First-principles data

At the PBE0-D3(BJ) level, the gas-phase reaction TiF4(NMe3) → TiF4 + NMe3 shows a Ti-N distance to the leaving ligand in the reactant of 2.322 Å, a total Wiberg-Mayer bond order to the leaving ligand of 0.27, a relaxed force constant of the bond that breaks of 78 N/m, a Bader charge on the leaving ligand in the reactant of 0.13 e and an electronic dissociation energy to unrelaxed fragments of 136 kJ/mol.
At the PBE0-D3(BJ) level, the gas-phase reaction Ti(NMe2)4(NHMe2) → Ti(NMe2)4 + HNMe2 (remark: a ligand is only loosely held) shows a Ti-N distance to the leaving ligand in the reactant of 3.794 Å, a total Wiberg-Mayer bond order to the leaving ligand of 0.00, a Bader charge on the leaving ligand in the reactant of -0.01 e and an electronic dissociation energy to unrelaxed fragments of 32 kJ/mol.
According to PBE0-D3(BJ), the gas-phase reaction TiBr(NMe2)3 → TiBr(NMe2)2 + NMe2 has a Ti-N distance to the leaving ligand in the reactant of 1.870 Å, a total Wiberg-Mayer bond order to the leaving ligand of 1.06, a relaxed force constant of the bond that breaks of 337 N/m, a Bader charge on the leaving ligand in the reactant of -0.46 e and an electronic dissociation energy to unrelaxed fragments of 357 kJ/mol.
According to PBE0-D3(BJ), the gas-phase reaction Ti(NEt2)(OMe)3 → Ti(OMe)3 + NEt2 has a Ti-N distance to the leaving ligand in the reactant of 1.881 Å, a total Wiberg-Mayer bond order to the leaving ligand of 1.01, a relaxed force constant of the bond that breaks of 331 N/m, a Bader charge on the leaving ligand in the reactant of -0.47 e and an electronic dissociation energy to unrelaxed fragments of 355 kJ/mol.